[r2SCAN] amorphous In-Ga-Zn oxide (In:Ga:Zn = 1:2:1), O atom (neighbours Ga at 1.80 Å (which has 3 O), Zn at 1.93 Å (4 O), In at 2.18 Å (6 O); 4.39 Å from the defect) at an O vacancy holding one H (charge 0; as H on metal; the missing O was bonded to 1 In and 2 Ga; nearest metals Ga at 1.9 Å, In at 2.1 Å, Ga at 2.6 Å, Zn at 2.7 Å and In at 3.3 Å) (remark: not checked against measurements; a learned potential made the glass; this form is never the stable one in HSE06): ¹⁷O isotropic hyperfine coupling constant = -26.3 MHz, principal ¹⁷O hyperfine coupling constant of smallest magnitude = -18.1 MHz, principal ¹⁷O hyperfine coupling constant of intermediate magnitude = -18.6 MHz, ¹⁷O hyperfine coupling Azz (largest-magnitude principal value) = -42.0 MHz
[r2SCAN] amorphous-phase InGaZnO4, O atom (neighbours Ga at 1.89 Å (which has 4 O), Zn at 1.93 Å (4 O), In at 2.02 Å (4 O); 3.0 Å from the defect) at an O vacancy holding one H (charge 0; as H on metal; the missing O was bonded to 2 In, 1 Ga and 1 Zn; nearest metals In at 1.9 Å, In at 2.1 Å, Zn at 2.2 Å, Ga at 3.3 Å and Ga at 3.4 Å) (remark: not checked against measurements; a learned potential made the glass; it may ionize in a larger cell; this form is never the stable one in HSE06): ¹⁷O isotropic hyperfine coupling constant = -37.6 MHz, principal ¹⁷O hyperfine coupling constant of smallest magnitude = -26.9 MHz, principal ¹⁷O hyperfine coupling constant of intermediate magnitude = -27.2 MHz, ¹⁷O hyperfine coupling Azz (largest-magnitude principal value) = -58.7 MHz
[r2SCAN] amorphous Ga-Zn mixed oxide with a molar Ga-to-Zn ratio of 1:2, O atom (neighbours Ga at 1.86 Å (which has 4 O), Zn at 1.99 Å (4 O), Zn at 2.08 Å (4 O), Zn at 2.15 Å (3 O); 3.47 Å from the defect) at an O vacancy (charge +1; the missing O was bonded to 4 Zn; nearest metals Zn at 1.8 Å, Zn at 2.4 Å, Zn at 2.5 Å, Zn at 2.5 Å and Ga at 3.2 Å) (remark: not checked against measurements; a learned potential made the glass; this form is never the stable one in HSE06): ¹⁷O isotropic hyperfine coupling constant = -63.1 MHz, principal ¹⁷O hyperfine coupling constant of smallest magnitude = -57.1 MHz, principal ¹⁷O hyperfine coupling constant of intermediate magnitude = -57.2 MHz, ¹⁷O hyperfine coupling Azz (largest-magnitude principal value) = -75.1 MHz
[HSE06 on r²SCAN geometries] amorphous oxide with a metal composition of In:Ga:Zn = 4:2:3, O atom (neighbours Zn at 2.00 Å (which has 4 O), Zn at 2.01 Å (4 O), Zn at 2.05 Å (4 O), In at 2.06 Å (4 O); 2.7 Å from the defect) at an O vacancy (charge +1; the missing O was bonded to 3 In; nearest metals In at 2.1 Å, In at 2.1 Å, In at 2.5 Å, Zn at 2.9 Å and In at 3.3 Å) (remark: not checked against measurements; a learned potential made the glass; it may ionize in a larger cell; this form is never the stable one in HSE06): ¹⁷O isotropic hyperfine coupling constant = -93.0 MHz, principal ¹⁷O hyperfine coupling constant of smallest magnitude = -78.0 MHz, principal ¹⁷O hyperfine coupling constant of intermediate magnitude = -79.0 MHz, ¹⁷O hyperfine coupling Azz (largest-magnitude principal value) = -123 MHz
[HSE06 on r²SCAN geometries] amorphous In-Ga-Zn oxide (In:Ga:Zn = 1:1:2), O atom (neighbours Zn at 1.89 Å (which has 3 O), Zn at 1.95 Å (4 O), In at 2.14 Å (5 O); 3.33 Å from the defect) at an O vacancy (charge +1; the missing O was bonded to 1 In, 1 Ga and 2 Zn; nearest metals Zn at 1.8 Å, Zn at 2.1 Å, In at 2.1 Å, Ga at 2.4 Å and Zn at 3.5 Å) (remark: not checked against measurements; a learned potential made the glass; it may ionize in a larger cell; this form is never the stable one in HSE06): ¹⁷O isotropic hyperfine coupling constant = -43.8 MHz, principal ¹⁷O hyperfine coupling constant of smallest magnitude = -34.2 MHz, principal ¹⁷O hyperfine coupling constant of intermediate magnitude = -34.6 MHz, ¹⁷O hyperfine coupling Azz (largest-magnitude principal value) = -62.6 MHz
[HSE06 on r²SCAN geometries] amorphous Ga-Zn mixed oxide with a molar Ga-to-Zn ratio of 5:1, O atom (neighbours Ga at 1.84 Å (which has 4 O), Ga at 1.89 Å (3 O), Ga at 1.94 Å (5 O); 2.78 Å from the defect) at an O vacancy (charge +1; the missing O was bonded to 3 Ga; nearest metals Ga at 1.6 Å, Ga at 2.3 Å, Ga at 2.5 Å, Ga at 2.9 Å and Ga at 3.3 Å) (remark: not checked against measurements; a learned potential made the glass; it may ionize in a larger cell; this form is never the stable one in HSE06): ¹⁷O isotropic hyperfine coupling constant = -73.7 MHz, principal ¹⁷O hyperfine coupling constant of smallest magnitude = -67.2 MHz, principal ¹⁷O hyperfine coupling constant of intermediate magnitude = -67.7 MHz, ¹⁷O hyperfine coupling Azz (largest-magnitude principal value) = -86.3 MHz
[HSE06 on r²SCAN geometries] amorphous In-Ga-Zn oxide (In:Ga:Zn = 2:1:3), O atom (neighbours In at 2.05 Å (which has 5 O), In at 2.07 Å (5 O), In at 2.23 Å (6 O); 2.62 Å from the defect) at an O vacancy (charge +1; the missing O was bonded to 3 In and 1 Zn; nearest metals Zn at 1.9 Å, In at 2.1 Å, In at 2.6 Å, In at 2.6 Å and In at 3.2 Å) (remark: not checked against measurements; a learned potential made the glass; it may ionize in a larger cell; this form is never the stable one in HSE06): ¹⁷O isotropic hyperfine coupling constant = -23.4 MHz, principal ¹⁷O hyperfine coupling constant of smallest magnitude = -9.9 MHz, principal ¹⁷O hyperfine coupling constant of intermediate magnitude = -10.2 MHz, ¹⁷O hyperfine coupling Azz (largest-magnitude principal value) = -49.9 MHz
[r2SCAN] amorphous In-Zn mixed oxide with a molar In-to-Zn ratio of 1:1, O atom (neighbours Zn at 1.93 Å (which has 4 O), Zn at 1.94 Å (4 O), Zn at 1.97 Å (4 O), Zn at 1.98 Å (5 O); 2.41 Å from the defect) at interstitial H (charge 0; as H on metal; nearest metals Zn at 1.8 Å, Zn at 1.8 Å, In at 3.6 Å, In at 3.6 Å and Zn at 3.6 Å) (remark: a learned potential made the glass; this form is never the stable one in HSE06): ¹⁷O isotropic hyperfine coupling constant = -48.0 MHz, principal ¹⁷O hyperfine coupling constant of smallest magnitude = -22.0 MHz, principal ¹⁷O hyperfine coupling constant of intermediate magnitude = -23.0 MHz, ¹⁷O hyperfine coupling Azz (largest-magnitude principal value) = -98.0 MHz
[HSE06 on r²SCAN geometries] amorphous oxide with a metal composition of In:Ga:Zn = 3:1:2, O atom (neighbours Ga at 1.88 Å (which has 4 O), Zn at 1.96 Å (4 O), In at 2.22 Å (6 O), In at 2.33 Å (5 O); 4.13 Å from the defect) at an O vacancy holding one H (charge 0; as H on metal; the missing O was bonded to 2 In, 1 Ga and 1 Zn; nearest metals Zn at 1.9 Å, Ga at 2.0 Å, In at 2.1 Å, In at 2.2 Å and Ga at 3.7 Å) (remark: not checked against measurements; a learned potential made the glass; it may ionize in a larger cell; this form is never the stable one in HSE06): ¹⁷O isotropic hyperfine coupling constant = -56.5 MHz, principal ¹⁷O hyperfine coupling constant of smallest magnitude = -49.3 MHz, principal ¹⁷O hyperfine coupling constant of intermediate magnitude = -49.4 MHz, ¹⁷O hyperfine coupling Azz (largest-magnitude principal value) = -70.9 MHz
[LAK on r²SCAN geometries] amorphous In-Ga mixed oxide with a molar In-to-Ga ratio of 1:5, O atom (neighbours Ga at 1.87 Å (which has 4 O), Ga at 1.87 Å (4 O), Ga at 1.92 Å (3 O); 3.24 Å from the defect) at an O vacancy (charge +1; the missing O was bonded to 3 Ga; nearest metals Ga at 1.7 Å, Ga at 2.7 Å, Ga at 2.7 Å, Ga at 3.2 Å and Ga at 3.3 Å) (remark: not checked against measurements; a learned potential made the glass; this form is never the stable one in HSE06): ¹⁷O isotropic hyperfine coupling constant = -67.4 MHz, principal ¹⁷O hyperfine coupling constant of smallest magnitude = -58.9 MHz, principal ¹⁷O hyperfine coupling constant of intermediate magnitude = -59.1 MHz, ¹⁷O hyperfine coupling Azz (largest-magnitude principal value) = -84.3 MHz
[LAK on r²SCAN geometries] amorphous In-Ga-Zn oxide (In:Ga:Zn = 4:1:1), O atom (neighbours Ga at 1.79 Å (which has 3 O), Zn at 1.90 Å (4 O), In at 2.08 Å (6 O); 3.0 Å from the defect) at an O vacancy (charge +1; the missing O was bonded to 1 In, 1 Ga and 2 Zn; nearest metals Ga at 1.8 Å, In at 2.3 Å, Zn at 2.3 Å, Zn at 2.5 Å and Zn at 3.4 Å) (remark: not checked against measurements; a learned potential made the glass; it may ionize in a larger cell; this form is never the stable one in HSE06): ¹⁷O isotropic hyperfine coupling constant = -52.5 MHz, principal ¹⁷O hyperfine coupling constant of smallest magnitude = -43.6 MHz, principal ¹⁷O hyperfine coupling constant of intermediate magnitude = -43.6 MHz, ¹⁷O hyperfine coupling Azz (largest-magnitude principal value) = -70.2 MHz
[HSE06 on r²SCAN geometries] amorphous Ga-Zn mixed oxide with a molar Ga-to-Zn ratio of 1:1, O atom (neighbours Ga at 1.81 Å (which has 4 O), Ga at 1.82 Å (3 O), Zn at 2.00 Å (5 O); 3.13 Å from the defect) at an O vacancy (charge +1; the missing O was bonded to 2 Ga and 1 Zn; nearest metals Ga at 1.9 Å, Zn at 2.2 Å, Ga at 2.9 Å, Ga at 3.0 Å and Ga at 3.6 Å) (remark: not checked against measurements; a learned potential made the glass; this form is never the stable one in HSE06): ¹⁷O isotropic hyperfine coupling constant = -37.0 MHz, principal ¹⁷O hyperfine coupling constant of smallest magnitude = -19.4 MHz, principal ¹⁷O hyperfine coupling constant of intermediate magnitude = -19.9 MHz, ¹⁷O hyperfine coupling Azz (largest-magnitude principal value) = -71.8 MHz